First-principles data

Calculations on an O atom (bonded to 2 Ga and 2 Zn; 2.68 Å from the defect) at an O vacancy holding one H (charge +1; as H on metal; the missing O was bonded to 2 Ga and 1 Zn; nearest metals Zn at 2.2 Å, Ga at 2.2 Å, Ga at 2.4 Å, Zn at 2.8 Å and Ga at 3.2 Å) in InGaZnO4 in the amorphous state with LAK on r2SCAN geometries (remark: such values missed their lab check; a learned potential made the glass) yield a NQCC C_Q for ¹⁷O of -2.81 MHz.